According to GGA-PBEsol, Li8ZnCdN4 (space group P2/m) has a mean distance from Zn to its 2 nearest neighbours of 1.849 Å and a mean distance from Cd to its 2 nearest neighbours of 2.043 Å.
According to rVV10, HgS₆Zn₅ (space group P1) has a mean distance from Zn to its 2 nearest neighbours of 2.379 Å.
According to r²SCAN, Cd₂Co₂La₄Zn (space group Pm) has a mean distance from Zn to its 2 nearest neighbours of 2.974 Å and a mean distance from Cd to its 2 nearest neighbours of 3.075 Å.